Calculated properties

Dy2ZnGa2O7 [#58], (010)-oriented surface, on: cation
functional: r²SCAN
remark: with the H2O split
energy of adsorption of H2O at a metal or metalloid ion site: -0.87 eV
cation-site adsorption energy of H2O relative to that of NH3: -0.09 eV

Co2Sn3Te3 [#148]
functional: r2SCAN+rVV10
magnetic moment: 0.00 μB per atom

CsCl-type RuAl
functional: r2SCAN+rVV10
volumetric mass density: 8.07 g/cm^3
energy of cohesion: 5.91 eV atom⁻¹
DOS at E_F: 0.764 per eV per atom
experiment: density = 7.87 g/cm³ (CsCl type (B2), theoretical density)

brownmillerite Ca2MnGaO5 [#46]
functional: r²SCAN
remark: the magnetic order is undecided
largest atom-resolved magnetic moment: 3.29 μB
saturation magnetization: 0.42 T
magnitude of the spin polarization at the Fermi level: 100 %
magnetic energy difference ΔE = E_other − E_FM (lowest-energy other order): 9 meV per magnetic atom